Computed values

DFT (r2SCAN) run on Cu3AgZn2 (C2/m) finished: wavelength of the dip in reflectivity = 440 nm, reflectivity at the dip = 48 %
DFT (r2SCAN) run on monoclinic Mg2AgZnGa (P2_1/m) finished: wavelength of the dip in reflectivity = 660 nm, reflectivity at the dip = 71 %
DFT (r2SCAN) run on rhombohedral Li8HgGa2 (R-3m) finished: wavelength of the dip in reflectivity = 430 nm, reflectivity at the dip = 17 %
DFT (r2SCAN) run on monoclinic ScNiZn4 (C2/m) finished: wavelength of the dip in reflectivity = 440 nm, reflectivity at the dip = 54 %
DFT (r2SCAN) run on RuPt2Sn4 (R-3m) finished: wavelength of the dip in reflectivity = 620 nm, reflectivity at the dip = 49 %
DFT (r2SCAN) run on tetragonal Zr4PdAl (I422) finished: wavelength of the dip in reflectivity = 490 nm, reflectivity at the dip = 53 %
DFT (r2SCAN) run on tetragonal ordered Ba0.8Sr0.2Au (P4/mmm) finished: wavelength of the dip in reflectivity = 430 nm, reflectivity at the dip = 15 %
r2SCAN+rVV10 run on 1T-NbSe2 (P-3m1) finished: wavelength of the dip in reflectivity = 470 nm, reflectivity at the dip = 23 %
DFT (r2SCAN) run on tetragonal SmNi2Ge2 (I4/mmm) finished: wavelength of the dip in reflectivity = 580 nm, reflectivity at the dip = 36 %
r2SCAN+rVV10 run on rhombohedral V2CTe2 (R-3m) finished: wavelength of the dip in reflectivity = 530 nm, reflectivity at the dip = 37 %
DFT (r2SCAN) run on orthorhombic ScHf2Pd4Ge4 (Immm) finished: wavelength of the dip in reflectivity = 570 nm, reflectivity at the dip = 47 %
DFT (r2SCAN) run on CoIrP (F-43m) finished: wavelength of the dip in reflectivity = 460 nm, reflectivity at the dip = 41 %